Simulation summary

Q: What does PET-OMAD-S (machine-learned potential) give for a neutral Au vacancy in LaHfAu2Ga2 (Amm2) (24-atom cell, from the pure elements)?
A: The ΔEf is 2.39 eV.

Q: What does HSE06 give for Cd4GaP7 (P1) (two dopants in close proximity)?
A: The calculated maximum gap around the Fermi energy is 0.920 eV and the calculated HOMO-LUMO gap is 0.920 eV.

Q: What does GW (G0W0 from r²SCAN) give for K3ScF6 (C2/m)?
A: The calculated band gap is 10.24 eV.

Q: What does HSE06 give for the CaLaPTe(11-20) surface (R3m) (slab thickness = 10.8 Å)?
A: The average nearest-neighbor distance is 2.915 Å, the vertical distance between the film's topmost and bottommost nuclei is 9.109 Å and the smallest interatomic separation is 2.754 Å.

Task: estimate the r²SCAN+D3(BJ) result for the Zn3SSeTe(100) surface (Imm2) (slab thickness = 8.1 Å).
Answer: E_vac − E_VBM 5.54 eV

Q: What does r²SCAN give for ordered RbCuMnTe1.5S0.5 (C2) (remark: not the ground state)?
A: The magnetization M is 1.00 Bohr magnetons per atom.

Q: What does r²SCAN give for K2NaLiPbO4 (Cm)?
A: The volume per atom is 15.1 Å^3/atom.

Task: estimate the SCAN+rVV10 result for V substituting for Nb in LaNb2Al4 (I4/mmm) (1 in 8) (remark: doubtful: it includes the strain energy of another functional's geometry).
Answer: substitution energy E_sub 0.45 eV

Task: estimate the PBEsol result for the (110) surface of MnNiN2 (I-42d) (9.0 Å film).
Answer: WF 5.11 eV

Q: What does r²SCAN+rVV10 give for NaLi2CrO4 (I-42m)?
A: The highest spin magnetic moment among all atomic sites is 0.839 μ_B.

Q: What does r²SCAN give for the (110) surface of Zr2Ni2In (Cmmm) (11.3 Å film)?
A: The surface energy γ is 2.03 J/m2.

Task: estimate the PET-MAD-S 1.6+D3(BJ) (machine-learned potential) result for the ordered Ba0.25Sr0.75S(110) surface (P4/mmm) (slab thickness = 9.1 Å).
Answer: surface energy γ 0.52 J/m2

Task: estimate the HSE06 result for the Mn5Rh(10-10) surface (P-62m) (slab thickness = 15.1 Å).
Answer: WF 4.44 eV

Q: What does r²SCAN give for a neutral Nb vacancy in NbCuAl (I4mm) (27-atom cell)?
A: The density of electronic states g(E) within roughly 0.4 eV on either side of the Fermi level is 0.416 states/eV per atom.

Task: estimate the SOGGA11 result for a lead dopant on an aluminum site (PbAl) in ZnAlSiN3 (P1) (on 1 of 6 sublattice sites).
Answer: total magnetization of the cell 0.925 μ_B and highest spin magnetic moment among all atomic sites 0.165 μ_B

Task: estimate the HISS result for the LaIr2GaGe(100) surface (P4/nmm) (slab thickness = 6.3 Å).
Answer: WF 3.96 eV

Q: What does HSE12s give for AgSn (I4/m)?
A: The calculated band gap is 0.00 eV.

Q: What does PBEsol give for Cu substituting for Fe in FeAl2 (P4/mmm) (1 in 8)?
A: The substitution energy E_sub is 0.45 eV.

Task: estimate the r²SCAN result for WRh6Sn (P4/mmm).
Answer: unit cell dimension a 3.872 Å and lattice parameter c 7.783 Å

Task: estimate the r²SCAN result for a neutral copper-on-aluminum antisite (CuAl) (8-fold site) in Co3CuAl4 (P4/mmm) (supercell of 32 atoms).
Answer: average outward breathing displacement of the defect's nearest neighbours 0.008 Å and maximum host-atom displacement 0.047 Å

Q: What does HISS give for the Pt4AgCu5(101) surface (P4/mmm) (slab thickness = 5.4 Å) (remark: doubtful: it includes the strain energy of another functional's geometry)?
A: The surface energy γ is 1.76 J/m2.

Task: estimate the mBEEF result for Pb substituting for In in La3RhPt2In3 (P31m) (1 in 9).
Answer: density of electronic states g(E) within roughly 0.4 eV on either side of the Fermi level 0.653 states/eV per atom

Q: What does HSEsol give for AuAg (Pmma)?
A: The density of electronic states g(E) within roughly 0.2 eV on either side of the Fermi level is 0.212 states/eV per atom and the avg. Fermi velocity vF is 14.36 10⁵ m/s.

Q: What does CAM-B3LYP give for C substituting for S in cinnabar (HgS) (P3221) (1 in 12) (remark: doubtful)?
A: The calculated maximum gap around the Fermi energy is 4.107 eV.
When undoped HgS (P3121) is measured, the band gap is 2.0 eV (red form).

Q: What does HISS give for the ordered Mg0.5Cd0.5S(100) surface (P-4m2) (slab thickness = 18.3 Å)?
A: The electron affinity χ is 3.55 eV.

Task: estimate the PET-OMAD-S (machine-learned potential) result for Ta2WAu (Ama2).
Answer: volume per atom 16.8 Å^3/atom

Task: estimate the r²SCAN result for the TaNbSi(110) surface (Fmmm) (slab thickness = 6.6 Å).
Answer: average nearest-neighbor distance 2.607 Å, vertical distance between the film's topmost and bottommost nuclei 4.886 Å and smallest interatomic separation 2.572 Å

Q: What does r²SCAN give for a neutral palladium vacancy defect (VPd) (site 2 of 3) in Ca4RhPd3 (P4/mmm) (vs. pure elements, 32 atoms/cell)?
A: The ΔEf is 1.05 eV.

Q: What does r²SCAN+rVV10 give for a neutral magnesium vacancy defect (VMg) (site 2 of 2) in MgZn2O3 (Amm2) (vs. pure elements, 24 atoms/cell)?
A: The ΔEf is 8.31 eV.

Task: estimate the SevenNet-l3i5 (machine-learned potential) result for CrNi5 (P-62m).
Answer: softest optical mode frequency at q = 0 (negative if unstable) 148.0 1/cm

Task: estimate the PBEsol result for a neutral calcium vacancy defect (VCa) in Ba2CaAg2S4 (C2/m) (supercell of 36 atoms).
Answer: average outward breathing displacement of the defect's nearest neighbours 0.164 Å and maximum host-atom displacement 0.455 Å

Q: What does HSE06 give for TiCu3O4 (Cm) (remark: doubtful: it includes the strain energy of another functional's geometry)?
A: The heat of formation is -1.40 eV atom⁻¹.